DFT (LDA) predicts that GaAlAsSb (space group P3m1) has a lowest ω_opt(Γ) (< 0 if imaginary) of 48.59 cm⁻¹.

SevenNet-l3i5 (machine-learned potential) predicts that TiWO₅ (space group #38) has a lowest ω_opt(Γ) (< 0 if imaginary) of -382.6 cm⁻¹.